DFT results

Compound  Symmetry  System  Functional  Remark  Result
SrZnCdGeSi  #5  -  r²SCAN  -  density of states within about 0.4 eV of the Fermi energy 0.211 states/eV per atom; ω_max(Γ) of the simulation cell 342.3 cm^-1
Ti3MnAu8  #71  -  PBEsol+DMFT  -  maximum PM-phase persistent d-shell moment 3.960 μB; largest instantaneous d-shell moment m_inst 4.037 μB
BeMg3Se2Te2  Pmm2  -  TM  doubtful  direction-averaged hole mass m_h (harmonic mean) 0.697 m_e
Cd6ZnTe7  #160  -  Stillinger-Weber (force field)  -  frequency of the lowest Γ-point optical mode (negative values denote imaginary frequencies) 20.97 cm^-1
Na2InAlSeS3  #1  -  r²SCAN+SOC  -  m_e* 0.32 m_e
Be2C3  #58  uniaxially strained by +3.6% along [010], zero transverse strain  r²SCAN  -  frequency of the lowest Γ-point optical mode (negative values denote imaginary frequencies) 257.3 cm^-1; ε_∞ (isotropic average) 6.867; orientationally averaged refractive index in the long-wavelength limit 2.621
In6N2AsPSb2  #8  -  MS1  -  V/N 25.4 A^3/atom
In3Al4P4As3  #160  4 GPa  r²SCAN  -  frequency of the lowest Γ-point optical mode (negative values denote imaginary frequencies) 33.10 cm^-1
Ni3In  P63/mmc  +3% biaxial strain in the (11-20) plane  r²SCAN  -  frequency of the lowest Γ-point optical mode (negative values denote imaginary frequencies) 79.66 cm^-1
BaNi3  #166  uniaxial strain ∥ [0001]: +2%  HSE06  without LO-TO splitting  highest phonon wavenumber at q = 0 (without LO–TO splitting) 142 cm^-1
CdAlAsSe  #160  -  PBEsol  -  frequency of the lowest Γ-point optical mode (negative values denote imaginary frequencies) 48.28 cm^-1
MoAg  #38  -  PET-OMat-S (machine-learned potential)  -  bulk elastic modulus 123 GPa